DFT results

formula  space group  functional  result
BiB2O4(OH)  No. 144  r²SCAN  elastic constant C15 -1.6 GPa
La2NiSnN  No. 11  r²SCAN  Ni–N nearest-neighbor distance 1.88 Å; La–N nearest-neighbor distance 2.41 Å; Ni–Sn nearest-neighbor distance 2.57 Å
CaRh2Zn4  No. 136  r²SCAN  formation energy from the elements -0.4 eV atom⁻¹
La2FePtO6  No. 2  HSE06  size of the largest magnetic moment inside any iron atomic sphere 3.36 μB
ScRh2Ge  No. 139  r²SCAN  unscreened plasma frequency 4.97 eV; Fermi-surface rms average of vF 7.48 ×10⁵ m/s; bulk resistivity × electron mean free path 15.2 ×10⁻¹⁶ Ω m²; lowest free-carrier plasma energy 2.26 eV; ωp,max 8.00 eV; resistivity × MFP along the best axis 5.99 ×10⁻¹⁶ Ω m²
CaRu2GeC  No. 63  r²SCAN  Ru–C nearest-neighbor distance 1.83 Å; Ru–Ge nearest-neighbor distance 2.52 Å; Ca–C nearest-neighbor distance 2.73 Å
BaGaAsF  No. 129  r²SCAN  bulk modulus K 47 GPa
NaPuCl6  No. 225  r2SCAN+U  average volume of sodium atoms by Bader partitioning 9.7 Å³; average volume of plutonium atoms by Bader partitioning 16.6 Å³; average volume of chlorine atoms by Bader partitioning 34.7 Å³